When the reaction SiClCH3* → CH3* + SiCl* on Si-terminated tetragonal WSi2(112) is calculated with optB88-vdW//rev-vdW-DF2 (remark: the same calculation in rev-vdW-DF2 missed its lab check; the surface itself rearranges; a much lower path may exist), the activation energy from the adsorbed reactant is 1.37 eV.
When polar orthorhombic (Pca21) HfO2 with Ce on 6.25% of the cation sites ((001) film at +2% biaxial strain, one quasi-random Hf30Ce2O64 cell, uniform polarization reversal with oxygen crossing the cation planes, through Pbcm) is calculated with HSE06 on r²SCAN+rVV10 geometries (remark: not checked against measurements), the ferroelectric switching barrier is 206.5 meV per formula unit.
We ran r²SCAN ΔSCF on r²SCAN+rVV10 geometries on an F atom (bonded to Ti of the surface; accepting an H bond from O) of reacted NF3 (split into F2N (on Ti) and F (on Ti)) on O/TiN(111) (1 ML in bulk-continuation N sites, 1/3 of the O present as OH) (θ = 1.08 nm⁻²) (remark: its lab check passed, but had no case like this; an idealized termination; other products may be lower) and found that its F 1s core-level binding energy relative to E$_{F}$ (calibrated against one experimental peak) is 684.56 eV.
We ran r²SCAN+rVV10 on vacancy-compensated Pbcn-HfO$_{2}$ containing 12.5 at.% Y and 6.25 at.% Ge on a cation basis with 3.12% of its O sites empty (fully relaxed Hf$_{26}$Y$_{4}$Ge$_{2}$O$_{62}$ supercell, one special quasi-random structure) (remark: not checked against measurements) and found that its min(a$_{pc}$, b$_{pc}$, c$_{pc}$) is 4.981 Å, its median of the three pseudocubic lattice parameters is 5.176 Å and its longest pseudocubic axis is 5.653 Å.